DFT results

Compound & Symmetry & Method & Result & observed \\
\hline
baddeleyite (ZrO2) & - & r²SCAN & hole polaron level above the VBM 1.17 eV; self-trapping energy for holes 0.372 eV & - \\
ZnGeTeO6 & P312, No. 149 & G0W0@r2SCAN & computed smallest vertical QP gap minus fundamental QP gap (G₀W₀ without e–h interaction) 0.15 eV & - \\
La36W5MoO72 & P-1 & HSE & computed bandgap energy 3.79 eV & - \\
MgGeO3 ilmenite & - & HSE06, of the electrons alone, at long wavelengths & n 1.814; Δn 0.076 & MgGeO3 (phase not stated): refractive index 1.741 (at 589 nm, least principal value) \\